Simulation summary

RbY2AgS4 in P-6m2 / HSE06+BSE / refractive index at λ = 589 nm from the Bethe–Salpeter equation 2.562
Ba3Hf2ZrO9 in P-3m1 / HSE06+BSE / refractive index at λ = 589 nm from the Bethe–Salpeter equation 2.191
chalcopyrite MgSiN2 / G0W0+BSE / refractive index at λ = 589 nm from the Bethe–Salpeter equation 2.123
zinc-blende MgSe in F-43m, -1.2% (001) biaxial strain / HSE06+BSE / refractive index at λ = 589 nm from the Bethe–Salpeter equation 2.433; vs observed: unstrained MgSe (phase not stated): refractive index 2.44 (at 589 nm)
LuSbO4 in I41/a / HSE06+BSE / refractive index at λ = 589 nm from the Bethe–Salpeter equation 2.108
BeZnO2 in I-42d, +1.5% (100) biaxial strain / HSE06+BSE / refractive index at λ = 589 nm from the Bethe–Salpeter equation 1.965
MgIn2SnO6 in R3, ε_[1-100] = +1%, uniaxial / HSE06+BSE / refractive index at λ = 589 nm from the Bethe–Salpeter equation 2.104
BaSiP2O8 in C2/m, at 3 GPa / G0W0+BSE / refractive index at λ = 589 nm from the Bethe–Salpeter equation 1.691
SrZrO3 in Pnma, [010]–[100] shear strain: +6.75% / HSE06+BSE / refractive index at λ = 589 nm from the Bethe–Salpeter equation 2.169
Ca6HfO8 in Fm-3m / HSE06+BSE / refractive index at λ = 589 nm from the Bethe–Salpeter equation 1.940
Zn2SiO4 in I-42m, ε_[001] = +1%, uniaxial / HSE06+BSE / refractive index at λ = 589 nm from the Bethe–Salpeter equation 1.822; vs observed: unstrained Zn2SiO4 (willemite): refractive index 1.691 (natural mineral)
YAlN2 in P3m1, (10-10)-plane biaxial strain: -1.5%, cell clamped out of plane / HSE06+BSE / refractive index at λ = 589 nm from the Bethe–Salpeter equation 2.569
RbKBaSrCl6 in R3 / HSE06+BSE / refractive index at λ = 589 nm from the Bethe–Salpeter equation 1.734
SrSiO3 in Pm-3m / HSE06+BSE / refractive index at λ = 589 nm from the Bethe–Salpeter equation 2.001; vs observed: SrSiO3 (monoclinic): refractive index 1.599 (at 589 nm, smaller of two listed indices)
GaN, [11-20]–[1-100] shear strain: +2.25% / HSE06+BSE / refractive index at λ = 589 nm from the Bethe–Salpeter equation 2.461; vs observed: unstrained GaN (hexagonal, P63mc): refractive index 2.4
MgAl2SeS2Te in P1 / HSE06+BSE / refractive index at λ = 589 nm from the Bethe–Salpeter equation 2.537